First-principles data

- BiNi/a-SiO2: r²SCAN with HSE06 band edges (remark: a learned potential made the glass; doubtful) ΦBp 5.16 eV
- amorphous Si0.7Hf0.3O2 on GaN: r²SCAN with hybrid band edges (remark: a learned potential made the glass) VBM of GaN relative to Si0.7Hf0.3O2 2.07 eV